Computed values

r²SCAN+SOC gives sulfur on the nitrogen site (SN) in hexagonal ordered Sc2In0.5Ga0.5N (P-6m2, #187) (site fraction 1/8) a DOS near EF (about ±0.4 eV) of 0.449 states/eV per atom.

HSE predicts that monoclinic Ta3WCu4Al4 (Cm, #8) has a DOS near EF (about ±0.4 eV) of 0.278 states/eV per atom, a G_Hill of 114.3 GPa, an E_Hill of 284.4 GPa and a Poisson's ratio (Voigt–Reuss–Hill average) of 0.244.

GGA-PBEsol gives tantalum on the niobium site (TaNb) (next to 2 Mo, 4 Nb and 2 W) in orthorhombic Nb2WMo4 (Fmm2, #42) (12.5% Ta substitution) a DOS near EF (about ±0.4 eV) of 0.589 states/eV per atom.

MS-PBEl predicts that rhombohedral LaHfP2 (R-3m, #166) has a DOS near EF (about ±0.4 eV) of 0.345 states/eV per atom.

HSE gives calcium on the magnesium site (CaMg) in hexagonal Mg3RhPd2Ga3 (P-62m, #189) (site fraction 1/9) a DOS near EF (about ±0.4 eV) of 0.288 states/eV per atom.

r²SCAN gives strontium on the calcium site (SrCa) in rhombohedral Ca2PtNi3 (R-3m, #166) (site fraction 1/8) a DOS near EF (about ±0.4 eV) of 0.730 states/eV per atom.

r²SCAN gives beryllium on the iron site (BeFe) in L12 Fe3Ga (4.17% Be substitution) a DOS near EF (about ±0.4 eV) of 0.430 states/eV per atom, a DOS spin polarization near EF of -37.13 %, a net magnetic moment of the simulation cell (spin only) of 54.42 μB and a highest spin moment of any atom of 2.545 μB.

r²SCAN predicts that cubic ZrIr2Zn (Fm-3m, #225) has a DOS near EF (about ±0.4 eV) of 0.182 states/eV per atom.

GGA-PBEsol predicts that a neutral Sc vacancy in ScZr2InN (P4/mmm) (30-atom cell) has a DOS near EF (about ±0.4 eV) of 0.589 states/eV per atom.

HSE03 gives tellurium on the chlorine site (Te_Cl) in cubic Cs2NaVCl6 (Fm-3m, #225) (16.7% Te substitution) a DOS near EF (about ±0.4 eV) of 0.014 states/eV per atom, a net magnetic moment of the simulation cell (spin only) of 1 μB and a highest spin moment of any atom of 1.889 μB.

LDA predicts that tin on the arsenic site (SnAs) in a sheet of MnAsS4 (site fraction 1/6) has a DOS near EF (about ±0.4 eV) of 0.230 states/eV per atom, a DOS spin polarization near EF of -23.05 %, a net magnetic moment of the simulation cell (spin only) of 13.44 μB and a highest spin moment of any atom of 2.865 μB.

LDA predicts that Nb4Co3 (P6/mmm) has a DOS near EF (about ±0.4 eV) of 1.099 states/eV per atom.

r²SCAN+SOC gives tungsten on the vanadium site (W_V) in V2AlC MAX phase (P63/mmc, #194) (site fraction 1/16) a DOS near EF (about ±0.4 eV) of 0.525 states/eV per atom.

WC gives cubic Ti3Zn2O (P4132, #213) a DOS near EF (about ±0.4 eV) of 0.832 states/eV per atom.

GGA-PBEsol gives orthorhombic Pd3Au5 (Cmmm, #65) a DOS near EF (about ±0.4 eV) of 0.586 states/eV per atom.

optPBE-vdW gives SrIr2In2 (P4/nmm) a DOS near EF (about ±0.4 eV) of 0.422 states/eV per atom.

rev-vdW-DF2 gives monoclinic SnIn2Te4 (C2/m, #12) a DOS near EF (about ±0.4 eV) of 0.356 states/eV per atom.

PBEsol+SOC predicts that monoclinic MnFeAlB2 (C2/m, #12) has a DOS near EF (about ±0.4 eV) of 0.515 states/eV per atom, a highest spin moment of any atom of 1.026 μB and a largest orbital moment magnitude on any atom of 0.008 μB.

AM05 gives Sc10In3Sb3 (P-62m) a DOS near EF (about ±0.4 eV) of 0.858 states/eV per atom.

r²SCAN+SOC gives Yb2AgAuIn4 (Amm2) a DOS near EF (about ±0.4 eV) of 2.628 states/eV per atom and a ΔE_mix vs. Cmcm YbAuIn2 and Cmcm YbAgIn2 of 4.116 meV per atom.

GGA-PBEsol predicts that a neutral nickel vacancy (VNi) (next to 4 Co and 8 Ni) in monoclinic Co3Pd2Ni5 (Cm, #8) (30-atom simulation cell) has a DOS near EF (about ±0.4 eV) of 1.269 states/eV per atom, a DOS spin polarization near EF of -66.07 %, a net magnetic moment of the simulation cell (spin only) of 27.13 μB and a highest spin moment of any atom of 1.896 μB.

HSE gives Ti6C2O (P42/mnm) a DOS near EF (about ±0.4 eV) of 0.380 states/eV per atom.

r²SCAN+SOC gives a neutral germanium vacancy (VGe) (site 1 of 3) in tetragonal La2NiAu3Ge4 (P-4m2, #115) (30-atom simulation cell) a DOS near EF (about ±0.4 eV) of 0.486 states/eV per atom.

HSE predicts that selenium on the oxygen site (SeO) (3-fold site) in orthorhombic CaCuO2 (Cmcm, #63) (site fraction 1/16) has a DOS near EF (about ±0.4 eV) of 0.032 states/eV per atom.

TM gives Co substituting for Fe (site 1 of 2) in dhcp FeH (P63/mmc) (25% Co) a DOS near EF (about ±0.4 eV) of 0.479 states/eV per atom, a DOS spin polarization near EF of -48.71 %, a net magnetic moment of the simulation cell (spin only) of 8.023 μB and a highest spin moment of any atom of 2.408 μB.

r²SCAN+D3(BJ)+SOC gives selenium on the nitrogen site (SeN) in tetragonal TaMoN (P4/nmm, #129) (site fraction 1/8) a DOS near EF (about ±0.4 eV) of 0.265 states/eV per atom.

HSE gives monoclinic Mn4OsSi (P2/m, #10) a DOS near EF (about ±0.4 eV) of 0.557 states/eV per atom, a DOS spin polarization near EF of -29.21 % and a highest spin moment of any atom of 3.811 μB.

LDA predicts that chlorine on the nitrogen site (ClN) (site 1 of 4) in tetragonal ZrTi6N7 (I4/mmm, #139) (14.3% Cl substitution) has a DOS near EF (about ±0.4 eV) of 0.456 states/eV per atom.

r²SCAN predicts that a neutral Al-on-Sn antisite in YAlSn2 (P4/mmm) (32-atom cell) has a DOS near EF (about ±0.4 eV) of 0.447 states/eV per atom.

GGA-PBEsol gives a neutral lithium self-interstitial (Li_i) in tetragonal LiVO2 (I41/amd, #141) (32-atom simulation cell) a DOS near EF (about ±0.4 eV) of 0.462 states/eV per atom, a net magnetic moment of the simulation cell (spin only) of 0.000 μB and a highest spin moment of any atom of 1.324 μB.

GGA-PBEsol gives a neutral palladium vacancy (VPd) in cubic TiPdNiGa (F-43m, #216) (32-atom simulation cell) a DOS near EF (about ±0.4 eV) of 0.786 states/eV per atom.

MS2 predicts that Ga substituting for Au in purple plague (AuAl2) (Fm-3m) (12.5% Ga) has a DOS near EF (about ±0.4 eV) of 0.257 states/eV per atom.